[r²SCAN] Ca5Cu6O12 (space group P2/c, No. 13), (001) slab, half a layer of Cu termination above O and Ca: μ_loc (topmost Cu atoms) = 0.16 μ_B